A neutral La interstitial in NaSrLaBr₆ [#143] (27-atom cell, from the pure elements) was studied in r²SCAN, where its defect formation energy equals 1.77 eV.

A neutral Ni-on-In antisite in Ni₈In₂Bi [#123] (44-atom cell, from the pure elements) was studied in r²SCAN, where its defect formation energy equals 0.59 eV.